Computed values

Pb2SnIF5 in Cm was studied in r2SCAN+rVV10, where its static relative permittivity equals 37.6. Within DFT (r2SCAN), defect chalcopyrite zinc gallium sulfide is found to have a static relative permittivity of 8.6. Within DFT (r2SCAN), LaAcF6 in Pm-3 is found to have a static relative permittivity of 27.3. Within r2SCAN+rVV10, yttrium metaborate in Pca2₁, #29 is found to have a static relative permittivity of 12.2.